Simulation summary

tetragonal InAlSb2 (P-4m2), Sb_{i}, at the allowed chemical potentials that minimize its formation energy
functional: r2SCAN+rVV10 with HSE06 band edges
remark: further charges may be stable
charge-state +3 formation energy (EF at the VB maximum): 2.42 eV
charge-state +2 formation energy (EF at the VB maximum): 2.52 eV
charge-state +1 formation energy (EF at the VB maximum): 2.44 eV
charge-state 0 formation energy (EF at the VB maximum): 2.91 eV
charge-state -1 formation energy (EF at the VB maximum): 3.58 eV
charge-state -2 formation energy (EF at the VB maximum): 5.79 eV